{"formula": "C substituting for Ge or Si at the SiO2/Si0.75Ge0.25(001) interface", "case": "1.66×10¹⁴/cm²", "xc": "HSE06", "remark": "energies inside the oxide are probably several eV too high; an idealized interface; this method failed its lab check", "energy change on moving the impurity from the main interface site to the Ge site in the bulk of Si0.75Ge0.25 [eV]": 0.92, "ΔE (substituting for Si in Si0.75Ge0.25 atomic layer 2, relative to the main interface site) [eV]": 0.00, "energy change on moving the impurity from the main interface site to the Si site in the bulk of SiO2 [eV]": 5.76}
{"formula": "1T'-MoTe2(001)/tetragonal Cs2HgO2(110) interface", "xc": "r²SCAN+rVV10", "remark": "this method failed a lab check: work of separation", "ideal work of separation [J m-2]": 0.29}